First-principles data

We ran r²SCAN molecular dynamics on the recoil ejection of Cl from the surface of Cl-modified Si(100) (13.5 Cl atoms/nm² added to the clean p(2×2) buckled-dimer surface) (one trajectory with 5.748 eV imparted along the outward normal to the topmost atom, Cl, held to the surface by 1 Cl-Si bond, 1.18 nm² surface cell at 0 K) and found that its Cl rise (t = 9.63 fs) is 0.52 Å, its Cl rise (t = 21.14 fs) is 1.05 Å, its Cl rise (t = 35.3 fs) is 1.57 Å, its Cl rise (t = 50.11 fs) is 2.00 Å, its Cl rise (t = 72.48 fs) is 2.50 Å and its Cl rise (t = 104.28 fs) is 3.04 Å. When the recoil ejection of Cl from the surface of Si0.5Ge0.5(100)-(2×1):H surface (initially one H per dimer atom) with HCl added at a coverage of 0.8 nm⁻² (one trajectory with 4.99 eV imparted along the outward normal to the topmost atom, Cl, held to the surface by 1 Cl-Si bond, 1.22 nm² surface cell at 0 K) is calculated with r²SCAN molecular dynamics, the Cl rise (t = 10.19 fs) is 0.51 Å, the Cl rise (t = 22.48 fs) is 1.04 Å, the Cl rise (t = 35.68 fs) is 1.51 Å, the Cl rise (t = 53.28 fs) is 2.01 Å and the Cl rise (t = 77.48 fs) is 2.54 Å.